Computed values

| Formula | Symmetry | Theory | Remark | Energy of mixing ΔE_mix (reference states: Y5ScN6 and Ga5ScN6, both in space group C2/m) [meV atom⁻¹] |
|---|---|---|---|---|
| YGa4ScN6 | C2/m, No. 12 | BEEF-vdW | doubtful: it includes the strain energy of another functional's geometry | 53.18 |